[r2SCAN] t-lanthanum vanadate: energy of formation = -3.30 eV/atom